Calculated properties

Compound; Space group; Functional; Result; observed
BeOs₂; I4/mmm, #139; PBEsol; "calculated density 18.26 g/cm³; DOS at E_F 0.59 per eV per atom"; -
K2NaInAs2; Ibam; r²SCAN+rVV10; "calculated density 3.53 g/cm³; energy relative to competing phases 8 meV per atom; cohesive energy per atom 2.61 eV/atom"; K2NaInAs2 (orthorhombic): density 3.461 g/cm³ (calculated from X-ray cell)